{"compound": "cubic W", "space_group": "Pm3̄n, #223", "system": "interstitial Br diffusion", "method": "RPBE on rescaled r2SCAN geometries", "remark": "not checked against measurements; the small cell strains the saddle, raising its energy", "3D migration energy barrier E_m without zero-point correction [eV]": 0.72, "E_m for 3D diffusion (incl. r2SCAN ZPE) [eV]": 0.70}
{"compound": "tetragonal NbAl₃", "space_group": "I4/mmm, #139", "system": "interstitial P diffusion", "method": "r2SCAN+rVV10 on rescaled r2SCAN geometries", "remark": "not checked against measurements", "3D migration energy barrier E_m without zero-point correction [eV]": 0.87, "E_m for 3D diffusion (incl. r2SCAN ZPE) [eV]": 0.85}
{"compound": "tetragonal MoSi₂", "space_group": "I4/mmm, #139", "system": "interstitial S diffusion", "method": "r2SCAN+rVV10 on rescaled r2SCAN geometries", "remark": "not checked against measurements", "3D migration energy barrier E_m without zero-point correction [eV]": 1.23, "E_m for 3D diffusion (incl. r2SCAN ZPE) [eV]": 1.20}
{"compound": "cubic Mo₃Si", "space_group": "Pm3̄n, #223", "system": "interstitial He diffusion", "method": "PBEsol on rescaled r2SCAN geometries", "remark": "not checked against measurements", "3D migration energy barrier E_m without zero-point correction [eV]": 0.27, "E_m for 3D diffusion (incl. r2SCAN ZPE) [eV]": 0.25}